First-principles data

Crystal & Symmetry & System & Theory & Result \\
\hline
Hf3Co2Pd13Sn2 & C2/m & double counting: fixed, bands: pbesol, kelvin: 600 & PBEsol+DMFT at 600 K with a fixed double counting & percentage of magnetic-ion-derived states at the poorer edge of the DMFT gap E$_g$, reported as 0 if E$_g$ is zero or set by a wide band 0.00 % \\
LiMn8N12 & P-6m2 & double counting: following, bands: pbesol, kelvin: 600 & PBEsol+DMFT at 600 K & percentage of magnetic-ion-derived states at the poorer edge of the DMFT gap E$_g$, reported as 0 if E$_g$ is zero or set by a wide band 0.00 %; mean persistent Mn moment (DMFT) 0.60 Bohr magnetons \\
Ni$_2$Pd$_5$Sn & No. 123 & double counting: fixed, bands: r2scan, kelvin: 600 & r2SCAN+DMFT at 600 K with a fixed double counting & percentage of magnetic-ion-derived states at the poorer edge of the DMFT gap E$_g$, reported as 0 if E$_g$ is zero or set by a wide band 0.00 % \\
YFeRhSi$_2$ & No. 129 & double counting: fixed, bands: pbesol, kelvin: 600 & PBEsol+DMFT at 600 K with a fixed double counting & percentage of magnetic-ion-derived states at the poorer edge of the DMFT gap E$_g$, reported as 0 if E$_g$ is zero or set by a wide band 0.00 % \\
ScHfMnCo3 & R3m & double counting: fixed, bands: pbesol, kelvin: 600 & PBEsol+DMFT at 600 K with a fixed double counting & percentage of magnetic-ion-derived states at the poorer edge of the DMFT gap E$_g$, reported as 0 if E$_g$ is zero or set by a wide band 0.00 % \\
Pd$_3$Se$_4$ & No. 227 & - & r2SCAN+DMFT at 600 K with a fixed double counting & percentage of magnetic-ion-derived states at the poorer edge of the DMFT gap E$_g$, reported as 0 if E$_g$ is zero or set by a wide band 0.00 % \\
Pd$_3$S$_8$ & No. 148 & - & PBEsol+DMFT at 600 K with a fixed double counting & percentage of magnetic-ion-derived states at the poorer edge of the DMFT gap E$_g$, reported as 0 if E$_g$ is zero or set by a wide band 0.00 % \\
Fe$_7$B$_3$ & No. 186 & u: 6.3, j: 0.76, double counting: fixed, bands: r2scan, kelvin: 600 & r2SCAN+DMFT at 600 K with U = 6.3 eV, J = 0.76 eV and a fixed double counting & percentage of magnetic-ion-derived states at the poorer edge of the DMFT gap E$_g$, reported as 0 if E$_g$ is zero or set by a wide band 0.00 % \\
TiVNi$_4$Zn$_2$Sb$_4$ & No. 111 & j: 0.45, double counting: fixed, bands: pbesol, kelvin: 600 & PBEsol+DMFT at 600 K with J = 0.45 eV and a fixed double counting & percentage of magnetic-ion-derived states at the poorer edge of the DMFT gap E$_g$, reported as 0 if E$_g$ is zero or set by a wide band 0.00 % \\
ScFe$_6$Ga$_6$ & No. 71 & double counting: fixed, bands: r2scan, kelvin: 600 & r2SCAN+DMFT at 600 K with a fixed double counting & percentage of magnetic-ion-derived states at the poorer edge of the DMFT gap E$_g$, reported as 0 if E$_g$ is zero or set by a wide band 0.00 % \\
FePd$_3$Ga$_4$ & No. 146 & double counting: fixed, bands: pbesol, kelvin: 600 & PBEsol+DMFT at 600 K with a fixed double counting & percentage of magnetic-ion-derived states at the poorer edge of the DMFT gap E$_g$, reported as 0 if E$_g$ is zero or set by a wide band 0.00 % \\
Hf4VC3P2 & P-3m1 & double counting: fixed, bands: r2scan, kelvin: 600 & r2SCAN+DMFT at 600 K with a fixed double counting & percentage of magnetic-ion-derived states at the poorer edge of the DMFT gap E$_g$, reported as 0 if E$_g$ is zero or set by a wide band 0.00 % \\